Bi<sub>2</sub>Te<sub>3</sub>(0001) (R-3m) covered by Nb<sub>3</sub>Au(111) (Pm-3n) / r²SCAN+rVV10 (remark: this method failed a lab check: work of separation) / work of interfacial separation: 2.18 J m⁻²